First-principles data

| Compound | Symmetry | Case | Theory | Remark | Result |
|---|---|---|---|---|---|
| hydroxylated α-cristobalite SiO2(101) (single silanols, 4.9 OH/nm²) | - | gain peak (mostly the C-H stretch of CH3 bonded to N) in the infrared difference spectrum (after less before, reacting groups only, field normal to the surface, 20 cm-1 line width) of the step O-HfCl3* + Me2NNH2 → O-HfCl2(NHNMe2)* + HCl (earlier: HfCl4 binds at O-H and loses Cl as HCl), simulation cell of 1.6 nm² | r²SCAN+rVV10 | such values missed their lab check in r2SCAN+rVV10; the product may have lower forms | harmonic vibrational frequency 3100 cm⁻¹ |
| H-terminated Si(110) (apart from the reaction site) | - | gain peak (mostly the Si-H stretch of SiH bonded to three Si) in the infrared difference spectrum (after less before, reacting groups only, field normal to the surface, 20 cm-1 line width) of the step Ge2H6(g) → GeH3* + GeH3* (at two bonded surface atoms (bare Ge and bare Ge)), simulation cell of 1.3 nm² | r²SCAN+rVV10 | the product may have lower forms | harmonic vibrational frequency 2177 cm⁻¹ |
| β-Si3N4(0001) with 6.0 NH2 and 6.0 NH per nm² | - | band of the twist of CH2 bonded to C and Si (mixed with the rock of CH3 bonded to C; one mode per cell) at the reacting site after the step N-H* + Si(nPr)(OMe)3 → N-Si(nPr)(OMe)2* + MeOH, 1.5 nm² cell | r²SCAN+rVV10 | such values missed their lab check in r2SCAN+rVV10; the product may have lower forms | harmonic vibrational frequency 1011 cm⁻¹ |
| Ru(0001) + 1/4 ML O (hcp hollows, 2×2) | - | band of the bend of CH bonded to two C and Ru (mixed with the C-C stretch of CH bonded to two C and Ru; the 4th highest in wavenumber of 7 such; 6 modes per cell) at the reacting site after the step RuCp2 → Ru(C5H5)* + C5H5*, simulation cell of 1.0 nm² | GGA-PBEsol | such values missed their lab check in r2SCAN+rVV10; the product may have lower forms | ω_harm (intensity-weighted mean) 1005 cm⁻¹ |
| bare Mo(110) | - | gain peak (mostly the symmetric stretch of H bonded to Mo and Si) in the infrared difference spectrum (after less before, reacting groups only, field normal to the surface, 20 cm-1 line width) of the step SiH4 → SiH3* + H*, 1.1 nm² cell | r²SCAN+rVV10 | such values missed their lab check in r2SCAN+rVV10; the product may have lower forms | harmonic vibrational frequency 1509 cm⁻¹ |
| zinc-blende GaAs | F-43m | As on Ga's site next to C on As's site, charge 0, C3v symmetry, local vibrational mode: the highest of 2, 2-fold degenerate | HSE06 at r²SCAN's lattice | - | harmonic vibrational frequency (64-site supercell, single k-point) 527 cm⁻¹ |
| wurtzite gallium nitride | P6_3mc, no. 186 | Si_Ga–Ca_Ga pair, charge 0, C1 symmetry, local vibrational mode: the 7th highest of 9, in a phonon gap | r²SCAN | its lab check passed, but had no case like this | harmonic frequency 413 cm⁻¹; ω_harm (defect ²⁸Si → ³⁰Si) 407 cm⁻¹ |
| amorphous InGaZnO4 with 6.9 OH per nm² | - | band of the O-H stretch of OH bonded to Ga (the lower in wavenumber of 2 such; one mode per cell) at the reacting site after the step O-GaMe2* + H2O → O-GaMe(OH)* + CH4 (earlier: GaMe3 binds at O-H and loses Me as CH4), 1.2 nm² cell | r²SCAN+rVV10 | such values missed their lab check in r2SCAN+rVV10; one small patch, and a learned potential made the glass; the product may have lower forms | harmonic vibrational frequency 3720 cm⁻¹; anharmonic wavenumber ν̃_anh (Morse approximation) 3530 cm⁻¹; harmonic frequency with H replaced by D 2707 cm⁻¹ |
| HfZrO4 | Pc | C on O's site next to Sc on Hf's site, polar orthorhombic phase, Hf and Zr in alternate (001) planes, charge +2, at a 3-fold site of O, C1 symmetry, local vibrational mode: the 2nd highest of 2, mainly a stretch of O-C | RPBE at r²SCAN's lattice | its lab check passed, but had no case like this | harmonic frequency 879 cm⁻¹ |
| ferroelectric orthorhombic hafnium oxide | - | H_i–Sr_Hf pair, charge -1, C1 symmetry, local vibrational mode: the 3rd highest of 3, a bend or wag of H across its bond to O | PBEsol at r²SCAN's lattice | the structure may be metastable in r2SCAN; may lie within the host's longitudinal optical band | harmonic frequency 811 cm⁻¹ |
| hydroxylated α-Al2O3(0001) (15.3 bridging OH/nm²) | - | band of the Mo-O stretch of O bonded to Al and Mo (one mode per cell) at the reacting site after the step O-MoF5* + H2O → O-MoF4(OH)* + HF (earlier: MoF6 binds at O-H and loses F as HF), simulation cell of 1.4 nm² | rev-vdW-DF2 | such values missed their lab check in r2SCAN+rVV10; the product may have lower forms | harmonic vibrational frequency 857 cm⁻¹ |